Calculated properties

Calculations on Y10PN (P2/m) (+2% biaxial strain parallel to (001)) with PBEsol yield a density of states within about 0.4 eV of the Fermi level of 1.271 states/eV per atom, an energy relative to the unstrained cell of 7.995 meV/atom and a mean in-plane stress, positive in tension of 2.199 GPa.